Compound  System  Theory  Remark  ¹¹⁵In quadrupolar coupling constant C_Q [MHz]
amorphous In-Ga-Zn-O (In:Ga:Zn = 4:2:3)  In atom (bonded to 5 O; to 6 O without the defect; 2.47 Å from the defect) at an O vacancy holding two H (charge +2; as one H on metal and a hydroxyl; the missing O was bonded to 3 In; nearest metals In at 2.1 Å, In at 2.5 Å, Zn at 2.8 Å, In at 2.9 Å and Zn at 3.4 Å)  LAK on r2SCAN geometries  such values missed their lab check, which had only other elements; a learned potential made the glass  267